Task: estimate the LAK ΔSCF on r2SCAN geometries result for a Ga atom (neighbours O at 1.82, 1.83, 1.89 and 1.90 Å; nearest metal Ga at 2.81 Å) in amorphous InGaZnO4 (cooled at 270 K/ps) (defect-free, quenched sample 6) (remark: not checked against measurements; a learned potential made the glass).
Answer: EB(Ga 2p) − ⟨EB(Ga 2p, defect-free film)⟩ -0.03 eV